Computed values

1. In₂Al₂N₃P (010) [Cm, #8], 5.3 Å thick film: PBEsol mean NN distance 1.967 Å, slab thickness d between the centres of the outermost atoms 4.348 Å, smallest interatomic separation 1.796 Å
2. NbMoS4 [P-6m2], neutral S-on-Nb antisite, 24-atom cell: PBE+D3(BJ) mean outward displacement of first-shell atoms from the defect site 0.044 Å, maximum host-atom displacement 0.137 Å
3. CdZnTe2 [P3m1], (11-20) surface, 9.0 Å film: HSE06@PBE electron affinity (EA) 3.5 eV
4. wurtzite InAs [P63mc], (11-20) surface, 6.4 Å film: HSEsol IP 5.7 eV; vs expt.: InAs (F-43m): ionisation energy = 5.3 eV (photoemission threshold)
5. NbW₂CN₂ [P-6m2, #187], Cl-for-N substitution (Cl_N), site fraction 1/8: PBEsol (remark: doubtful) substitution energy E_sub 5.5 eV
6. zircon-type lutetium arsenate, neutral missing Lu atom (v_Lu), 48-atom supercell, elemental reference states: PBE (remark: doubtful: it includes the strain energy of another functional's geometry) defect formation energy 15.3 eV
7. LaBi (lanthanum bismuthide), (001) slab, about 10 Å thick, with lutetium in place of the outermost lanthanum: PW91 work function 4.2 eV
8. CdO [Fm-3m]: RPBE average DOS within approximately ±0.2 eV of the Fermi level 0.041 states/eV per atom
9. Ga2Cu, (110) film, about 10 Å thick, with Pt for the outermost Ga: SCAN work function 5.1 eV
10. YPaO₄ [I4₁/amd, #141]: PBEsol theoretical band-gap energy 2.9 eV
11. Ge₃Si₃N₈ [C2, #5], neutral missing N atom (v_N) (site 3 of 4), 28-atom supercell: r²SCAN mean outward displacement of first-shell atoms from the defect site -0.039 Å, maximum host-atom displacement 0.280 Å
12. Au [Fm-3m], (001) surface, 16.3 Å film: LDA (VWN) (remark: doubtful: it includes the strain energy of another functional's geometry) surface energy 1.4 J m⁻²; vs expt.: Au (Fm-3m): mean surface energy = 1.41 J/m² (at melting point, in vacuum, zero creep)
13. MgZnAl₄O₈ [F-43m, #216], N-for-O substitution (N_O) (next to 3 Al and 1 Mg), doped with 3.12% nitrogen: PBEsol net magnetic moment of the simulation cell (spin only) 0.998 μB
14. Cs₆Cl₅Br [Cmmm, #65]: HSE06 theoretical largest E_g near the Fermi energy 6.175 eV, theoretical energy separation between the highest filled and lowest empty states 6.175 eV
15. Ta₂Nb₃N₅ (100) [C2, #5], 15.5 Å thick film: PBE surface energy 3.0 J m⁻²
16. AgBiSCl₂ (100) [Cmcm, #63], 4.0 Å thick film: PBE0@PBE electron affinity (EA) 3.6 eV